Simulation summary

Within r2SCAN+rVV10, ScSbSeTe2 (C2/m) is found to have a hole mass (harmonic mean over directions) of 0.392 m_e.
Cs2K2Cd4As3P (Cm, #8) was studied in r2SCAN+D3(BJ)-ATM, where its hole mass (harmonic mean over directions) equals 0.078 m_e and its energy of mixing from CsKCd2P2 and CsKCd2As2 in the P-3m1 structure equals 2.092 meV/atom.
Within r2SCAN+rVV10, YInBr6 (C2, #5) (remark: doubtful) is found to have a hole mass (harmonic mean over directions) of 1.493 m_e.
Within WC, BSiSbN4 (R3, #146) is found to have a hole mass (harmonic mean over directions) of 1.367 m_e.
Within DFT-LDA, Ba4N2FCl (R-3m, #166) is found to have a hole mass (harmonic mean over directions) of 2.465 m_e.
Within r2SCAN meta-GGA, Ga2SbB2P5 (Cm, #8) is found to have a hole mass (harmonic mean over directions) of 0.339 m_e.
Within DFT (PBEsol), Ag3VS3Se (R3m, #160) is found to have a hole mass (harmonic mean over directions) of 0.650 m_e, a shear modulus (Hill average) of 11.74 GPa, a Young's modulus (Hill average) of 31.04 GPa, an elastic constant C11 of 45.91 GPa and an elastic constant C12 of 20.97 GPa.
Within r2SCAN+rVV10, SrBa2PbTeSe3 (Pm, #6) (remark: doubtful) is found to have a hole mass (harmonic mean over directions) of 0.775 m_e.